GeS$_{2}$ (amorphous), reaction Ge-S + H2S → Ge-SH + H-S of one molecule with one Ge-S bond, one typical bond, r = 2.26 Å, θ(Ge–S–Ge) = 82°, nearest neighbors of attacked Ge: 4 S, of leaving S: 2 Ge by transition-state theory on r2SCAN+rVV10 (remark: not checked against measurements; a learned potential made the glass; may be several orders of magnitude too high; no tunnelling or back reaction) -> log10 rate coefficient (s⁻¹, molecule already at the bond, 25 °C) 5.4, log10 per-bond rate (s⁻¹, equilibrated with 1 bar of gas, 25 °C) -16.5
HfSiO$_{4}$ (amorphous), reaction Si-O + HBr → Si-Br + H-O of one molecule with one Si-O bond, one scissile bond (1.61 Å, chosen for a low TS), attacked Si center bound to 4 O, leaving-group O to 1 Si and 1 Hf at 109° to the scissile bond by transition-state theory on r2SCAN+rVV10 (remark: not checked against measurements; a learned potential made the glass; other bonds change too; the search is unsure in glasses with a metal; the molecule is no longer intact at the start; rough, as the saddle's unstable mode wasn't resolved; the attacked bond doesn't fully break; a higher saddle may lie on the way; no tunnelling or back reaction) -> log10 rate coefficient (s⁻¹, molecule already at the bond, 400 °C) 8.6, log10 rate coefficient (s⁻¹, molecule already at the bond, 900 °C) 10.5
P diffusing outward at the Pd(111) surface, 1.7 phosphorus atoms per square nanometer, reaching the best surface site from the best buried site no deeper than 2.15 Å by r2SCAN+rVV10 + harmonic transition-state theory on rescaled rev-vdW-DF2 geometries and vibrations (remark: not checked against measurements) -> lg(k/s⁻¹) at 200 °C -0.8, lg(k/s⁻¹) at 300 °C 1.7, lg(k/s⁻¹) at 400 °C 3.4
inward diffusion of F at the Si-terminated (021) face of the C49 phase of TiSi$_{2}$, axes a < c < b, 1.2 F atoms/nm², from its most stable site on the surface to that up to 2.37 Å deep by r2SCAN+rVV10 + harmonic transition-state theory on rescaled rev-vdW-DF2 geometries and vibrations (remark: not checked against measurements; the real surface would probably be partly covered by its own adatoms) -> lg(k/s⁻¹) at 200 °C -23.4, lg(k/s⁻¹) at 300 °C -17.1, lg(k/s⁻¹) at 400 °C -12.7
diffusion of subsurface H toward the Si-terminated PtSi(011) surface, axes b < a < c, the most weakly bound atom of an adsorbed layer of 10.1 H atoms/nm² (8 per cell), with the others left on the surface, from its most stable site 2.37 to 4.73 Å deep to that up to 2.37 Å deep, no tunneling by r2SCAN+rVV10 + harmonic transition-state theory on rescaled rev-vdW-DF2 geometries and vibrations (remark: not checked against measurements) -> lg(k/s⁻¹) at 200 °C 9.9, lg(k/s⁻¹) at 300 °C 10.4, lg(k/s⁻¹) at 400 °C 10.8
diffusion of subsurface F toward the Al-terminated NiAl(100) surface, least strongly bound atom of the F adlayer (4.5 nm⁻², 3 per cell), from its lowest-energy site within 2.15 Å below the surface to its lowest-energy adsorption site, other adatoms remaining on the surface by r2SCAN+rVV10 + harmonic transition-state theory on rescaled rev-vdW-DF2 geometries and vibrations (remark: not checked against measurements; metastable, as a structure with another adatom moved lies lower; a lower minimum on the inner side makes the barrier from there higher; the saddle leads to a state with another adatom moved) -> lg(k/s⁻¹) at 200 °C 5.0, lg(k/s⁻¹) at 300 °C 6.4, lg(k/s⁻¹) at 400 °C 7.4
amorphous HfAl2O5, reaction Hf-O + NH3 → Hf-NH2 + H-O of one molecule with one Hf-O bond, at one 3.89 Å bond picked for a low transition state, with the attacked Hf bonded to 6 O, and the leaving O to 1 Al and 2 Hf at angles of 64°, 67° and 134° to the bond by transition-state theory on r2SCAN+rVV10 (remark: not checked against measurements; a learned potential made the glass; other bonds change too; the search is unsure in glasses with a metal; the attacked bond doesn't fully break; a higher saddle may lie on the way; no tunnelling or back reaction) -> log10 rate coefficient (s⁻¹, molecule already at the bond, 400 °C) 10.3, log10 rate coefficient (s⁻¹, molecule already at the bond, 900 °C) 11.5
amorphous WO3, reaction W-O + H2S → W-SH + H-O of one molecule with one W-O bond, at one 1.7 Å bond picked for a low product, with the attacked W bonded to 4 O, and the leaving O to 1 W by transition-state theory on r2SCAN+rVV10 (remark: not checked against measurements; a learned potential made the glass; other bonds change too; its cells are open ones, with large voids; may be several orders of magnitude too high; the search is unsure in glasses with a metal; the attacked bond doesn't fully break; no tunnelling or back reaction) -> log10 rate coefficient (s⁻¹, molecule already at the bond, 25 °C) 1.5, log10 per-bond rate (s⁻¹, equilibrated with 1 bar of gas, 25 °C) -2.2